Simulation summary

* titanium disilicide (Cmcm, #63), vacancy-assisted Hf migration, on Ti's site, paired with a vacancy of Ti, axes a < c < b: r²SCAN Bader atomic charge of hafnium in the transition-state configuration 1.39 e, Hf magnetic moment at the saddle point 0 μ_B, relaxation volume at the saddle point 10.6 Å³, shortest Hf-Si interatomic distance at the saddle point 2.41 Å, shortest Hf-Ti interatomic distance at the saddle point 3.09 Å
* monoclinic HfO2(001) hydroxylated to 7.6 bridged OH groups/nm², surface Hf atom (bonded to 6 O, and to 2 F of the adsorbate; 1.3 Å below the adsorbate-free surface's top heavy atom) beside reacted XeF2 (split into Xe (with no bond to the surface) and 2 × F (on Hf)), coverage 0.95 per nm²: r2SCAN on r2SCAN+rVV10 geometries (remark: other products may be lower) atoms-in-molecules (AIM) charge on Hf in the ground state 2.73 e, Bader charge on core-ionised Hf, counting the hole's positive charge 2.90 e
* zircon-type hafnium orthosilicate, H_i–Al_Si complex, charge 0: r²SCAN net Bader charge of one hafnium atom located 2.7 Å from the centre of the defect 2.73 e, net Bader charge of one oxygen atom located 2.9 Å from the centre of the defect -1.48 e, net Bader charge of one silicon atom located 2.9 Å from the centre of the defect 3.18 e, net Bader charge of one hafnium atom located 3.0 Å from the centre of the defect 2.72 e, net Bader charge of one oxygen atom located 3.3 Å from the centre of the defect -1.49 e, net Bader charge of one oxygen atom located 3.4 Å from the centre of the defect -1.49 e
* hydroxylated α-cristobalite SiO2(101) (single silanols, 4.9 OH/nm²), Hf atom (in C4H11HfO2; bonded to H and 2 O, and to 2 O of the surface) of the adsorbed product of the step O-Hf(OEt)3* → O-HfH(OEt)2* + MeCH=O (earlier: Hf(OEt)4 monomer binds at O-H and loses OEt as EtOH), coverage 0.61 per nm²: r2SCAN on r2SCAN+rVV10 geometries (remark: the product may have lower forms) atoms-in-molecules (AIM) charge on Hf in the ground state 2.48 e, Bader charge on core-ionised Hf, counting the hole's positive charge 2.57 e, extra electrons in the adsorbate's Bader volumes with the core hole relative to the ground state (overestimate of charge transfer) 0.27
* ruthenium metal (P6_3/mmc, #194), Hf_Ru at the (10-11) CTB: r²SCAN Q_Bader of Hf on the tighter site of the fault plane 1.56 e, first-neighbour distance of Hf at the tighter site in the fault plane 2.593 Å, QTAIM charge of Hf at a site remote from the fault 1.61 e, dNN(Hf) far from the fault 2.705 Å, ΔV_rel at a site remote from the fault plane 6.3 Å³